DFT results

Q: What does r²SCAN+rVV10 give for a Co atom (bonded to 5 C and Co) of intact adsorbed dicobalt hexacarbonyl tert-butylacetylene on Ir(111), with a quarter layer of O in fcc hollows (2×2) (coverage 0.98 per nm²) (remark: at best metastable, as a reacted form is lower)?
A: The smallest bond length d(Co–C) is 1.77 angstrom, the d_max(Co–C) is 2.04 angstrom, the d(Co–Co) is 2.45 angstrom and the z − z(top heavy atom of the adsorbate-free surface) is 2.5 angstrom.

Task: estimate the r²SCAN+rVV10 result for a Co atom (bonded to 7 C) of intact adsorbed CoCp(CO)2 on a-Al₂O₃ with OH coverage of 7.2 nm⁻² (surface coverage 0.90 nm⁻²) (remark: one small patch, and a learned potential made the glass; the surface is metastable, as it has a lower form).
Answer: smallest bond length d(Co–C) 1.70 angstrom, d_max(Co–C) 2.09 angstrom and z − z(top heavy atom of the adsorbate-free surface) 1.4 angstrom